DFT results

Hf3Ge2SiO12 (C2/c)
functional: DFT (r2SCAN)
heat of formation: -3.0 eV per atom

Mo$_{2}$HgTe$_{4}$ (No. 164), interstitial H atom (H$_\text{i}$)
functional: r2SCAN+rVV10, against HSE06's band edges
donor energy level below the bottom of the conduction band: 0.26 eV
acceptor ionisation energy (E$_{A}$ − E$_{V}$): 1.05 eV
ionization energy of the deepest defect level, measured from the nearer band edge: 0.26 eV
formation energy of H_i⁺ at the VBM: 0.61 eV

AuCO3 (Cmcm)
functional: DFT (r2SCAN)
heat of formation: -0.7 eV per atom

ordered In$_{0.2}$Al$_{0.8}$N (No. 4)
functional: hybrid DFT (HSE06)
cell volume per atom: 11 Å³ per atom

Hg5CdZn2S8 (P-42m)
functional: DFT (r2SCAN)
crystal density: 6.46 g/cm3
E$_{hull}$ (compound itself excluded from the hull): 27 meV per atom
crystal binding energy relative to isolated atoms: 2.34 eV per atom

Ba2AlSbS5 (Pnma)
functional: HSEsol
cell volume per atom: 26 Å³ per atom

AlZnCsTe$_{3}$ (No. 17)
functional: HSE06+D3
magnetic moment per atom: 0.0 μ_B/atom

manganese monoxide (MnO) (No. 194), (0001)-oriented surface, on: cation
functional: DFT (r2SCAN)
CO adsorption energy at a metal or metalloid cation site: -0.31 eV
H$_{2}$O adsorption energy at a metal or metalloid cation site: -0.48 eV
relative energy of adsorption ΔE$_{ad}$(CO) − ΔE$_{ad}$(H$_{2}$O) at a surface metal or metalloid ion: 0.17 eV

(001) TaLi$_{8}$O$_{6}$ surface (No. 2)
functional: DFT (r2SCAN)
remark: perhaps lowered by a distortion
surface energy: 0.4 J/m^2

anti-K2NiF4-type Sr$_{4}$Sb$_{2}$O
functional: the study of doping limits (r2SCAN+rVV10, against HSE06's band edges)
p-type doping limit relative to the valence band maximum: -0.38 eV
n-type Fermi-level limit below E$_{C}$: -0.69 eV

Tl$_{8}$Ge$_{5}$O$_{14}$ (No. 167), carriers: electrons
functional: HSE06 with spin-orbit coupling where it matters, at 300 K
m*$_{DOS}$,e (HSE06): 1.96 m_e

RbPb2BiSe4 (R-3m)
functional: r2SCAN+rVV10
cell volume per atom: 31 Å³ per atom